Calculated properties

P on N's site next to a vacancy of Ga in wurtzite GaN (P63mc) (net spin 0 μB at charge -1 and 1 μB at charge -2) was studied in HISS (remark: the same atoms are lower as another defect; a lower electronic state was found; such values missed their lab check), where its vertical optical transition energy for electron ionization at q = -2 equals 2.44 eV and its Eem for hole capture at q = -2 (vertical, if radiative) equals 1.61 eV.

Within HISS, a copper-for-titanium substitution (Cu_Ti) in anatase (O2Ti) (net spin 4 μB at charge +1 and 3 μB at charge 0) (remark: the same atoms are lower as another defect; the host also self-traps holes; such values missed their lab check) is found to have a vertical valence-band-to-defect transition energy, initial charge +1 of 2.55 eV.